Within r2SCAN meta-GGA, orthorhombic AgBiOSe (space group Pca2_1, orthorhombic) is found to have a volume of 19.2 A^3/atom.